crystal  symmetry  system  functional  QTAIM charge of a single Hf atom 3.1 Å away from the defect centre [e]  QTAIM charge of a single Hf atom 3.3 Å away from the defect centre [e]  QTAIM charge of a single Hf atom 3.4 Å away from the defect centre [e]  QTAIM charge of a single Hf atom 3.5 Å away from the defect centre [e]  QTAIM charge of a single Hf atom 3.7 Å away from the defect centre [e]  QTAIM charge of a single Hf atom 3.8 Å away from the defect centre [e]
monoclinic hafnium oxide  P21/c  N_i-Si_Hf associate, charge +1  r²SCAN  2.65  2.66  2.67  2.65  2.64  2.64